formula; space group; method; remark; result
Ga5AlN4As2; P3m1; r2SCAN; -; "volumetric mass density 5.294 g/cm3; average distance from each atom to its closest neighbor 1.986 Å; a-axis length 3.074 Å; c-axis lattice parameter 22.28 Å; avg. NN distance at the N site (4 neighbors) 1.885 Å"
BiAlF6; R-3; HSE06; without LO-TO splitting; highest phonon wavenumber at q = 0 (without LO–TO splitting) 617 cm⁻¹